{"formula": "Li2O", "sg": "Pn-3m, no. 224", "xc": "GW (G₀W₀@PBEsol)", "calculated minimum direct energy gap [eV]": 4.901}
{"formula": "O6Pb2SnTi", "sg": "Pmm2, no. 25", "case": "ε_biax = -0.8% in the (001) plane", "xc": "PBE", "calculated minimum direct energy gap [eV]": 1.971}